{"formula": "OH adsorbed on bare Cu(100)", "case": "coverage 0.99 per nm², intact", "xc": "rev-vdW-DF2", "shortest O(adsorbate)-Cu(surface) bond length [angstrom]": 2.17}